DFT results

DSH predicts that SbTeI in P3m1 has a theoretical energy gap of 1.2 eV. In experiments on SbTeI (phase not stated), the optical gap is 1.25 eV (along c, light polarised E parallel to c).
r2SCAN predicts that SnAl2Ru3 in P-3m1 has an atomic volume of 14 Å3/atom.
PBEsol gives ZnIr2Se4 in Fd-3m an elastic constant C44 of 42.96 GPa, a ν_VRH of 0.321, a longitudinal acoustic velocity (polycrystalline average) of 4.131 km s⁻¹, a transverse acoustic velocity v_T in polycrystalline form of 2.120 km s⁻¹ and a Debye characteristic temperature from elastic data of 258.9 K.
r2SCAN gives beta′-molybdic oxide (-1% (001) biaxial strain) a min. optical phonon freq. at Γ (imag. as negative) of 62.18 cm-1, an average high-frequency dielectric constant of 5.478 and a long-wavelength index of refraction (isotropic average) of 2.340. In the lab, unstrained MoO3 (Pnma) shows an electronic permittivity of 5.7 and a refractive index of 2.3.
PET-OMat-S (machine-learned potential) predicts that Co4AlTa in F-43m has a K_0 of 210 GPa.
PBEsol gives NbTaY2O8 in P2 a K_0 of 160 GPa.
PET-OMAD-S (machine-learned potential) gives In5As4Sb in R3m (at 2 GPa) an atomic volume of 28 Å3/atom.
MN15-L gives magnesium boron nitride (Mg3BN3) in P4/mmm (+3% (001) biaxial strain) a theoretical energy gap of 0.2 eV.
r2SCAN+rVV10 predicts that Y2NiPtC in P4/mmm has an atomic volume of 18 Å3/atom.
PBEsol gives Zn4CdMg3S8 in P3m1 a formation energy from the elements of -1.0 eV per atom.
HSE06 gives Al2Ga2PAs3 in Fmm2 an atomic volume of 22 Å3/atom.
r2SCAN gives IrMo2Si3 in P4/mmm a cell length a of 2.999 angstrom, a length of lattice vector c of 9.015 angstrom, a ρ of 9.591 g cm⁻³, an average nearest-neighbour interatomic distance of 2.584 angstrom, a min. Ir–1NN distance of 2.625 angstrom and a longest Ir bond length in the first coordination shell of 2.625 angstrom.